First-principles data

r2SCAN + SOC predicts that K3Nb3O12B2 (space group P31m) has a VB spin splitting of 0.00 meV and a conduction band spin-splitting energy of 0.00 meV.